First-principles data

orthorhombic gadolinium scandate, +1.6% uniaxial strain along [010], other dimensions held | r²SCAN | reciprocal of the direction-averaged inverse hole effective mass: 1.082 m_0 | maximum site-projected spin moment: 6.755 μB